DFT results

Q: What does PBEsol give for YCuCoGe2 (I-4m2)?
A: The E_form is -0.57 eV per atom.

Q: What does r2SCAN+D3(BJ) give for C6H8N2 (P21/c)?
A: The calculated minimum direct band gap is 3.027 eV.